Y$_{6}$WO$_{12}$(21$\bar{3}$1) (space group R$\bar{3}$, no. 148) by r2SCAN+rVV10 => surface energy σ 1.2 J m⁻²
K$_{2}$MoO$_{4}$(20$\bar{1}$) (space group C2/m, no. 12) by DFT-r2SCAN => surface energy σ 0.2 J m⁻²
Ag$_{2}$GaAlSe$_{2}$S$_{2}$(001) (space group C2, no. 5) by DFT-r2SCAN => surface energy σ 0.7 J m⁻²
HfVB$_{4}$(0001) (space group P6/mmm, no. 191) by DFT-r2SCAN => surface energy σ 3.6 J m⁻²
Ca$_{2}$Ta$_{2}$O$_{7}$(021) (space group C2/m, no. 12) by DFT-r2SCAN => surface energy σ 0.9 J m⁻²
AgMgGaTe$_{3}$(010) (space group Cm, no. 8) by DFT-r2SCAN => surface energy σ 0.3 J m⁻²
Ti$_{2}$Sn$_{3}$O$_{10}$(110) (space group Cmm2, no. 35) by DFT-r2SCAN => surface energy σ 1.2 J m⁻²
CaAu6Bi2 (space group P3m1), (0001) surface by r2SCAN+rVV10 => surface energy σ 0.9 J m⁻²
Y$_{6}$C$_{2}$N(100) (space group C2/m, no. 12) by DFT-r2SCAN => surface energy σ 1.0 J m⁻²
Ta6Mo5Co (space group Immm), (101) surface by DFT-r2SCAN => surface energy σ 3.1 J m⁻²
Sr2Ta2O7 (space group Fd-3m), (331) surface by DFT-r2SCAN (remark: may be polar) => surface energy σ 1.5 J m⁻²
HfTa$_{4}$Re$_{5}$(001) (space group P4/mmm, no. 123) by DFT-r2SCAN => surface energy σ 3.4 J m⁻²
RaAs$_{8}$(211) (space group P$\bar{1}$, no. 2) by DFT-r2SCAN (remark: perhaps lowered by a distortion) => surface energy σ 0.4 J m⁻²
Lu$_{2}$O$_{2}$(O$_{2}$) (space group C2/m, no. 12), (11$\bar{1}$) facet by DFT-r2SCAN => surface energy σ 1.1 J m⁻²
Ga$_{2}$AlAs$_{3}$(116) (space group I$\bar{4}$m2, no. 119) by DFT-r2SCAN => surface energy σ 0.8 J m⁻²
BaZnCl4 (space group Pbcn), (111) surface by r2SCAN+rVV10 => surface energy σ 0.3 J m⁻²